[r2SCAN] Ca2SiO4 [P21/c]: ion-clamped dielectric constant (r²SCAN) = 3.09
[r2SCAN] Na5(N3)Cl4 [C2/m]: ion-clamped dielectric constant (r²SCAN) = 2.40
[r2SCAN] rhombohedral TlScSe2 (thallium scandium selenide) [R-3m, rhombohedral]: ion-clamped dielectric constant (r²SCAN) = 9.28
[r2SCAN] rhombohedral HfSnO3 (hafnium tin oxide) [R-3, rhombohedral]: ion-clamped dielectric constant (r²SCAN) = 4.50
[r2SCAN] monoclinic MgMoO4·H2O [C2/c, monoclinic]: ion-clamped dielectric constant (r²SCAN) = 2.81
[r2SCAN] K2NiF4-type Cs2CdCl4 [I4/mmm, tetragonal]: ion-clamped dielectric constant (r²SCAN) = 2.78
[r2SCAN] InSbO4 [P21/c]: ion-clamped dielectric constant (r²SCAN) = 4.14
[r2SCAN] orthorhombic Na7B3N3Cl7 [Pmm2, orthorhombic]: ion-clamped dielectric constant (r²SCAN) = 2.54
[r2SCAN] TlBiO2 [P2/c]: ion-clamped dielectric constant (r²SCAN) = 5.43
[r2SCAN] tetragonal BiPO4 [I41/a, tetragonal]: ion-clamped dielectric constant (r²SCAN) = 4.54
[r2SCAN] RbSnI2Cl [Pnma]: ion-clamped dielectric constant (r²SCAN) = 5.45
[r2SCAN] tetragonal YOI [P4/nmm, tetragonal]: ion-clamped dielectric constant (r²SCAN) = 4.38
[r2SCAN] orthorhombic NaVO2(OH)2 [Fdd2, orthorhombic]: ion-clamped dielectric constant (r²SCAN) = 2.76
[r2SCAN] rhombohedral CaMg2Cl6 (calcium magnesium chloride) [R-3, rhombohedral]: ion-clamped dielectric constant (r²SCAN) = 2.74
[r2SCAN] trigonal BaZnO2 (barium zinc oxide) [P3121, trigonal]: ion-clamped dielectric constant (r²SCAN) = 3.88
[r2SCAN] delafossite AgScO2 [R-3m]: ion-clamped dielectric constant (r²SCAN) = 5.40
[r2SCAN] demicheleite-(Br) (BiSBr): ion-clamped dielectric constant (r²SCAN) = 7.51
[r2SCAN] trigonal MoBS3 [P-3m1, trigonal]: ion-clamped dielectric constant (r²SCAN) = 9.10
[r2SCAN] monoclinic TlBiCl6 (thallium bismuth chloride) [C2/m, monoclinic]: ion-clamped dielectric constant (r²SCAN) = 4.14
[r2SCAN] rhombohedral Sr3(BO3)2 [R-3c, rhombohedral]: ion-clamped dielectric constant (r²SCAN) = 2.94
[r2SCAN] rhombohedral ScOCl [R-3m, rhombohedral]: ion-clamped dielectric constant (r²SCAN) = 3.71
[r2SCAN] orthorhombic Ca2Si [Pnma]: ion-clamped dielectric constant (r²SCAN) = 12.65
[r2SCAN] monoclinic Ba2SiSe4 [P21/m, monoclinic]: ion-clamped dielectric constant (r²SCAN) = 5.18
[r2SCAN] CsAlTiO4 [F-43m]: ion-clamped dielectric constant (r²SCAN) = 2.74